DFT results

According to DFT (r2SCAN), a freestanding 3.06 nm (11-20) film of tungsten monocarbide (P-6m2, hexagonal) (21-layer slab at 300 K, current in the [0001] direction, from site projections within atomic spheres) (remark: magnetic here, unlike the bulk, perhaps spuriously; functionals differ widely on its moments) has a surface-state fraction GSS/G of the ballistic conductance (states over 75% localised within 5 Å of the surface) of 48 %.